DFT results

| Crystal | Symmetry | Method | Theoretical band gap [eV] |
|---|---|---|---|
| Li2GaAlTe4 | I-4 | HSE | 2.51 |